Computed values

Formula, System, Theory, Remark, Result
pristine TiN(100), "surface Ti atom (bonded to H and 5 N; 0.1 Å below the adsorbate-free surface's top heavy atom; one of 2 alike) beside intact adsorbed Si2H6, coverage 0.86 per nm²", RPBE ΔSCF on r2SCAN+rVV10 geometries, "its lab check passed, but had no case like this", Ti 2p3/2 relative binding energy (substrate line set to zero) 0.05 eV
bare C54-TiSi2(001), "surface Ti atom (bonded to 6 Si, and to N of the adsorbate; 0.1 Å below the adsorbate-free surface's top heavy atom) beside reacted NO (split into N (on Si and Ti) and O (on Si and Ti)), coverage 0.64 per nm²", r2SCAN ΔSCF on r2SCAN+rVV10 geometries, "its lab check passed, but had no case like this; the thin slab distorts; the surface is metastable, as it has a lower form; other products may be lower", Ti 2p3/2 relative binding energy (substrate line set to zero) 0.55 eV; initial-state term of ΔE_B(Ti 2p3/2) relative to the substrate line 0.96 eV; final-state contribution to the Ti 2p3/2 core-level shift relative to the substrate peak -0.41 eV